HSE06 run on vanadium disilicide (VSi₂) in Cmcm finished: lowest optical phonon at the zone centre (negative if imaginary) = 145.0 cm⁻¹
MS-B86bl run on Hf1 S8 Sn3 in P2 (remark: doubtful: the gap is so narrow that the bands may be crossed or inverted) finished: calculated band gap = 0.08 eV
PBEsol run on As1 Te2 Y3 in P-3m1 finished: lowest optical phonon at the zone centre (negative if imaginary) = 85.49 cm⁻¹
r²SCAN run on L21 TiCu₂Al finished: lowest optical phonon at the zone centre (negative if imaginary) = 144.4 cm⁻¹